We ran r²SCAN on HSE06 geometries on a pair made of a N-on-O substitution and a S-on-O substitution in monoclinic HfO2 (No. 14) (charge 0, spin 1/2, on the O site with 4 Hf at a mean 2.20 Å and the O site with 3 Hf at a mean 2.08 Å, about C1 symmetry, nucleus: Hf with 6 O at 2.04 to 2.25 Å and 1 N at 2.33 Å, 2.33 Å from the atom with the most spin) (remark: this charge is never the stable one) and found that its ∫(ρ↑ − ρ↓) dV over the atom's Voronoi cell is 0.038 electrons. We ran PBEsol on HSE06 geometries on an O dangling bond (backed by one Si) with added CH3 (charge 0; 4.8 Å into the amorphous SiO2 from the interface; nearest its centre are C at 0.1 Å, H at 1.1 Å and H at 1.1 Å) in a stack of SiO2 on (001) silicon (remark: atoms' shifts narrowly missed their lab check; one small model of the interface) and found that its initial-state contribution to the defect-induced O 1s binding-energy shift of an atom 3.8 Å from the defect's center is 0.11 eV, its defect-induced O 1s XPS binding energy shift in the initial-state approximation, averaged over 2 atoms located 3.9 Å from the center of the defect is 0.07 eV, its defect-induced Si 2p XPS binding energy shift in the initial-state approximation, averaged over 2 atoms located 4.1 Å from the center of the defect is 0.10 eV, its initial-state contribution to the defect-induced O 1s binding-energy shift of an atom 4.1 Å from the defect's center is -0.38 eV and its initial-state contribution to the defect-induced Si 2p binding-energy shift of an atom 4.3 Å from the defect's center is -0.13 eV. We ran binary-encounter-Bethe (BEB) theory on G0W0 levels//ωB97X-D3(BJ) on gaseous HfCpF (name: (cyclopentadienyl)fluorohafnium) (remark: not checked against measurements; spin-contaminated) and found that its total electron impact ionisation cross-section at 8 eV is 0.684 Å², its total electron impact ionisation cross-section at 10 eV is 1.67 Å², its total electron impact ionisation cross-section at 12 eV is 2.96 Å², its total electron impact ionisation cross-section at 15 eV is 4.88 Å², its total electron impact ionisation cross-section at 20 eV is 8.54 Å² and its total electron impact ionisation cross-section at 30 eV is 13.6 Å². When vanadium (V, which isn't a vacancy) on Zr's site in monoclinic ZrO2 (P21/c) (charge -1, spin 1, about C1 symmetry, nucleus: O with 2 Zr at 2.03 to 2.05 Å and 1 V at 2.05 Å, 2.05 Å from the atom with the most spin) is calculated with DD-PBE0 on HSE06 geometries (remark: the sign means little, as η is near 1), the ¹⁷O nuclear quadrupole coupling e²Qq/h is -1.05 MHz. When a Cl atom (bonded to Si; Cl-Si 2.04 Å; one of 4 alike) of intact adsorbed Si2Cl6 on clean (100) surface of germanium with p(2×2) ordering of buckled dimers (adsorption density 0.78 nm⁻²) is calculated with PBEsol ΔSCF on r²SCAN+rVV10 geometries (remark: its lab check passed, but had no case like this; at best metastable, as a reacted form is lower), the binding energy Eb of the chlorine 2p3/2 level with respect to the vacuum level of the surface without adsorbates (calibrated to one measured line) is 204.19 eV. We ran HSE06 on an O vacancy with added NH near the interface of amorphous La2O3 on amorphous SiO2 (1.8 Å into the amorphous La2O3 from interface 1) (remark: one site in one model; the defect moves or rebonds away from this site; a lower structure may be missing; the passivant doesn't stay bonded at the defect; includes a wider rearrangement of the stack; an unsure charge correction; not checked against measurements) and found that its NH binding energy (positive = bound) vs. the free radical, charge state +2 before and after is 2.19 eV and its binding energy relative to an isolated NH radical (positive if bound) with the Fermi level at the valence band maximum of amorphous La2O3 is 10.94 eV. When Si–Si bond oxidation in SiH(SiH3)(OH)-SiH3 (Si cluster model) by aqueous ClO⁻ (one-step oxidation, [etchant] = 1 M, 3 extra explicit H2O) is calculated with r²SCAN-D4/SMD//B3LYP-D4 (remark: this method missed its lab check; only the oxidant's O transfer was searched, and its Cl transfer may be much faster), the maximum Gibbs energy rise from the reactants or any minimum to a later transition state at 25 °C is 36.0 kJ mol⁻¹ and the log10 of the reaction rate per bond in 1/s from the Eyring equation at 25 °C with 1 M etchant is 6.5. When one impact of a neutral 25 eV Ar atom on monolayer of WSe2 (incident along the normal, aimed at a point 0.1 Å from the highest W atom, on a line that passes 1.84 Å from Se at the top and 1.87 Å from Se at the top, slab at 0 K, depths below the host's highest atom, negative above it) is calculated with r²SCAN molecular dynamics (remark: one trajectory, not a mean), the projectile depth after 1.2 fs is -3.42 Å, the projectile depth after 7.1 fs is -2.77 Å, the projectile depth after 13.1 fs is -2.12 Å, the projectile depth after 19.2 fs is -1.48 Å, the projectile depth after 26.4 fs is -0.84 Å and the projectile depth after 42.9 fs is -0.18 Å. When gaseous FeCp2 (name: bis(cyclopentadienyl)iron) is calculated with binary-encounter-Bethe (BEB) theory on Hartree-Fock orbitals with an ωB97M-V threshold (remark: not checked against measurements; its ionization threshold is unsure), the total electron impact ionisation cross-section at 8 eV is 0.276 Å², the total electron impact ionisation cross-section at 10 eV is 1.05 Å², the total electron impact ionisation cross-section at 12 eV is 2.59 Å², the total electron impact ionisation cross-section at 15 eV is 4.84 Å², the total electron impact ionisation cross-section at 20 eV is 9.77 Å² and the total electron impact ionisation cross-section at 30 eV is 17.4 Å². When the reaction Si-N + HCl → Si-Cl + H-N of one molecule with one Si-N bond in amorphous Si52N56H16 (a model of Si-rich SiN:H at 13 at.% H concentration) (one site selected for a low TS, d(Si–N) = 1.76 Å, neighbors: 3 N + 1 Si (attacked Si), 3 Si (leaving N), ∠Si–N–Si = 106°, 117° from this bond) is calculated with PBE0-D3(BJ) on r²SCAN+rVV10 geometries (remark: the glass is a bond-switching model), the computed HOMO–LUMO gap at Γ of the initial molecule-free cell is 3.99 eV and the computed band gap Eg of the simulation cell (Γ point, pre-reactive complex) is 3.96 eV. We ran HISS + one-dimensional multiphonon theory with HSE06 coupling on a pair made of a Ga-on-Al substitution and H in an interstitial position in alpha-Al2O3 (No. 167) (total magnetic moment 0 μB for q = +1 and 1 μB for q = 0, metastable configuration at q = 0) (remark: one charge is never the lowest (negative U); from an extrapolated curve; near or past the s-wave limit, so it only shows fast capture; such values missed their lab check badly, and real capture can be far faster) and found that its σn (direct multiphonon, 300 K, q = +1) is 1.9e-12 cm². We ran harmonic transition-state theory on rev-vdW-DF2 on the reaction CF3C(O)2CC(CF3)O* → CC(CF3)O* + CF3C(O)O* on Rh(100) (remark: this method missed its lab check on barriers) and found that its lg(k_fwd/s⁻¹) at 200 °C is 6.6, its lg(k_fwd/s⁻¹) at 300 °C is 7.8, its lg(k_fwd/s⁻¹) at 400 °C is 8.7 and its log10 of the reverse rate constant in s⁻¹ at 300 °C, per site at unit coverages is -0.2. When the reaction Si-N + HCl → Si-Cl + H-N of one molecule with one Si-N bond in a-SiCN:H with 21 at.% H (modeled as Si46N32C26H28) (for one 1.79 Å bond chosen to give a low-energy product, with 1 H plus 3 N around the Si under attack and 3 Si around the leaving N, at 89° and 120° to the bond) is calculated with r²SCAN on r²SCAN+rVV10 geometries (remark: barely checked against measurements; the glass is a bond-switching model; this glass's gap and easiest reactions may be those of defects; probably about 0.2 eV too low, to judge by coupled cluster on molecules; the highest of 2 saddles), the saddle-point energy (isolated molecule + pristine glass taken as zero) is 1.01 eV and the activation energy relative to the molecule's lowest-energy state next to the bond is 1.30 eV. When NbAl3 (No. 139) (D0₂₂ lattice under equibiaxial tension in (100), out-of-plane stress relaxed) is calculated with r2SCAN (remark: past the first instability in r2SCAN), the frequency of the softest non-translational phonon mode in a small supercell under 10% biaxial strain (negative values denote imaginary modes) is -1.30 THz. We ran LAK on r²SCAN geometries on an O atom (bonded to 1 Ga and 3 Zn; 2.90 Å from the defect) at interstitial H (charge -1; as H on metal; nearest metals Zn at 1.7 Å, Zn at 1.8 Å, Zn at 2.8 Å, Zn at 3.3 Å and Zn at 3.4 Å) in amorphous Ga-Zn oxide (Ga:Zn = 1:5) (remark: such values missed their lab check; a learned potential made the glass; usually not the lowest form at this charge) and found that its ¹⁷O NMR quadrupolar coupling parameter C_Q is -2.65 MHz. When the band of the antisymmetric Ge-H stretch of GeH3 bonded to Si (4 modes per cell) at the reacting site after the step Ge2H6(g) → GeH3* + GeH3* (at the two atoms of one dimer (bare Si and bare Si)) on H/Si0.5Ge0.5(001)-(2×1) (covered except at the reacting site) (cell covering 2.5 square nanometres) is calculated with r²SCAN+rVV10 (remark: the product may have lower forms), the average length of the stretching bonds is 1.530 Å and the bond-projected interatomic force constant in Cartesian coordinates is 15.6 eV/Å². We ran one-shot HSE06 on r²SCAN+rVV10 orbitals and geometries on a free-standing (010) film of 5 cation layers cut from monoclinic (P21/c) Hf0.5Zr0.5O2 (Hf and Zr in alternate planes, bare) (remark: not checked against measurements; the k-mesh can miss a band edge) and found that its electron affinity (EA) based on the bulk conduction band edge, averaged over the top and bottom surfaces is 3.42 eV. We ran RPBE on Ni→Ir substitution (Ni in place of Ir) at the Σ3 (112)[1-10] symmetric tilt GB in CsCl-structure IrAl (one segregated atom for every 0.88 nm² of boundary) (remark: not checked against measurements) and found that its E_seg at the most stable segregation site, relative to a substitutional site in bulk IrAl (negative if bound) is -0.29 eV. When Al on Y's site next to Si on Y's site in cubic Y2O3 (Ia-3) (charge +1, C1 symmetry, local vibrational mode: the 4th highest of 5, mainly a stretch of O-Si) is calculated with r2SCAN (remark: its lab check passed, but had no case like this), the change in harmonic wavenumber when the defect's silicon-28 atom is replaced by silicon-30 is -5.2 cm^-1 and the ¹⁶O → ¹⁸O isotope shift of the harmonic frequency for an O atom 1.69 Å from the defect Si atom is -20.7 cm^-1. We ran ωB97X-D3(BJ) (ωB97X-V for some structures) on the oxidative addition RuCl4(g) + CH3CH2I(g) → Ru(C2H5)Cl4I(g) (remark: a ground state's spin is unsure; spin-contaminated; a species has a lower, rearranged form; a species is a high-lying triplet, not what would really form) and found that its ΔrS(298 K, 1 bar) is -147.0 J/(mol K) and its vibrational zero-point term in ΔrH is 0.4 kJ mol⁻¹. We ran HSE06 on r²SCAN geometries on the O atom (of those within 4 Å) whose 1s level changes most at an O vacancy holding one H (charge -1; with two electrons trapped on metals) in amorphous indium gallium oxide with an atomic In:Ga ratio of 1:1 (remark: such values missed their lab check; a learned potential made the glass; some sites may ionize in a larger cell; some sites aren't minima in HSE06; some sites include a lasting rearrangement of the glass; most sites are probably less stable than at charge +1) and found that its ¹⁷O C_Q magnitude (mean of 33 sites) is 4.02 MHz, its ¹⁷O C_Q magnitude (min of 33 sites) is 1.66 MHz, its largest absolute ¹⁷O quadrupole coupling constant C_Q among 33 sites is 6.04 MHz, its 1σ dispersion in the magnitude of C_Q (e²qQ/h) for ¹⁷O over 33 sites is 1.29 MHz, its ¹⁷O C_Q magnitude (mean of the 10 sites with 2 In and 1 Ga neighbors) is 4.61 MHz and its ¹⁷O NQCC magnitude abs(C_Q), averaged over the 4 sites where it is bonded to 3 In is 4.28 MHz. When Sn on Ga's site next to a vacancy of Ga in wurtzite GaN (P63mc) (charge +1, spin 3/2, about Cs symmetry, nucleus: Ga with 4 N at 1.93 to 1.95 Å, 3.91 Å from the atom with the most spin) is calculated with HSE06 (remark: the ground state is unsure), the nuclear quadrupole coupling constant (NQCC) of gallium-69 is 13.2 MHz, the asymmetry parameter η is 0.07, the ∫(ρ↑ − ρ↓) dV over the atom's Voronoi cell is -0.003 electrons, the s-orbital spin population in the atom's PAW sphere is -0.005 electrons, the p-projected spin magnetization within the atom's PAW sphere is -0.010 electrons and the d-orbital spin population in the atom's PAW sphere is 0.010 electrons. We ran HSE06 ΔSCF on r²SCAN geometries on an O atom (of a hydroxyl; neighbours In at 2.19 Å (which has 6 O), In at 2.26 Å (7 O), In at 2.26 Å (5 O); H at 0.977 Å; 0.98 Å from the defect) at interstitial H (charge -1; as a hydroxyl; nearest metals In at 2.4 Å, Ga at 2.6 Å, In at 2.6 Å, In at 2.7 Å and In at 2.8 Å) in amorphous indium gallium oxide with an atomic In:Ga ratio of 3:1 (remark: a learned potential made the glass; it may ionize in a larger cell; metals trap two of the electrons, and in HSE06 such forms are almost never as stable as charge +1; without the cell's charged background, about 0.2 eV higher per unit of positive charge) and found that its O 1s core-level binding energy shift relative to the O average in the defect-free film is 0.69 eV. When an ordered monolayer of the thiol C7H8S (R-SH → RS* + ½ H2, R = benzyl) on Ta(110) (clean surface) (coverage 4.35 molecules nm⁻², 2 per surface cell) is calculated with rev-vdW-DF2 (remark: this kind of calculation missed its lab check; a packing with broken molecules is lower, so the layer may not last), the film thickness from the topmost atom of the uncoated substrate to the topmost atom of the monolayer, ignoring hydrogen is 6.6 Å. We ran rev-vdW-DF2 on adsorbed COOH on Ir(211) (cyclopentadienyl precoverage 1.6 nm⁻²) (1.82 nm² of surface per periodic cell) and found that its net Bader charge of the adsorbate is -0.36 e, its adsorbate-induced work function change is 0.10 eV and its upper end of the adsorbate's harmonic vibrational spectrum is 3539 cm^-1. We ran optB88-vdW//rev-vdW-DF2 on C2H5* on PhEt-covered Ru(0001) (1.3 PhEt nm⁻²) (1.59 nm² cell, PhEt: ethylbenzene) (remark: the same calculation in rev-vdW-DF2 missed its lab check on clean surfaces) and found that its formation energy relative to CH4(g) and H2(g) is 1.00 eV. We ran PBEsol ΔSCF on r²SCAN+rVV10 geometries on a C atom (bonded to 3 H and N; one of 2 alike) of intact adsorbed HNMe2 on amorphous Si3N4 with 4.3 F and 4.3 NH per nm² (coverage 0.86 per nm²) (remark: not checked against measurements; one small patch, and a learned potential made the glass; the surface is metastable, as it has a lower form) and found that its C 1s CLS referenced to C bonded to 3 H and N in free HNMe2 molecule is 0.04 eV. We ran TASK on r²SCAN geometries on MgZnO2 (Pmc21) with Ge on 3.12% of the Zn sites (6.6×10²⁰ cm⁻³) (ordered alloy, periodic array of neutral dopants, at the undoped r2SCAN lattice, site symmetry m, no spin-orbit coupling) (remark: not checked against measurements; another form is close in energy, and other methods may prefer it) and found that its dopant-induced energy shift of the lowest-lying state split from the valence-band edge is -0.230 eV, its spectral weight carried by the lowest component of the split valence band maximum is 13 %, its valence band edge shift due to doping (second split component from the bottom) is -0.032 eV, its Bloch spectral weight of the second level of the split VBM in order of increasing energy is 45 %, its ΔE on doping of the third-lowest level into which the VB edge splits is 0.151 eV and its spectral weight of the third-lowest level into which the valence band edge splits is 30 %. When interstitial H in amorphous Ga-Zn-O with an Ga/Zn atomic ratio of 1/2 (structure 6, 156 atoms per cell) is calculated with r²SCAN + transition-state theory (remark: a learned potential made the glass; the activation energy is too high, to judge by measurements), the log₁₀(D / cm² s⁻¹) in charge state +1 at 100 °C is -14.3, the log₁₀(D / cm² s⁻¹) in charge state +1 at 200 °C is -11.6, the log₁₀(D / cm² s⁻¹) in charge state +1 at 300 °C is -9.9 and the log₁₀(D / cm² s⁻¹) in charge state +1 at 400 °C is -8.6. We ran binary-encounter-Bethe (BEB) theory on Hartree-Fock orbitals with an ωB97M-V threshold on gaseous SiFClBrI (name: bromochlorofluoroiodosilane) (remark: this method missed its lab check) and found that its maximum total electron ionization cross section σ_max is 14.4 Å². We ran r²SCAN+rVV10//rev-vdW-DF2 on atomic Cl adsorbed on Co/Si-terminated CoSi(100) precovered with 1.3 iPr-amd per nm² (1.56 nm² cell, iPr-amd: N,N'-diisopropylacetamidinate) (remark: the same calculation in rev-vdW-DF2 missed its lab check on clean surfaces; the slab's lower magnetic state isn't used) and found that its energy of adsorption (negative = exothermic) is -3.65 eV. We ran r2SCAN on cleavage on the (101) plane of TiAl3 (I4/mmm) (D022 structure) (remark: this method missed its lab check; r2SCAN probably overstates the clean faces' magnetism; leaves out plastic flow and lattice trapping) and found that its minimum Griffith mode-I fracture toughness over crack-front directions is 0.91 MPa m^0.5 and its Griffith fracture toughness K_Ic (max. over crack front orientations) is 0.93 MPa m^0.5.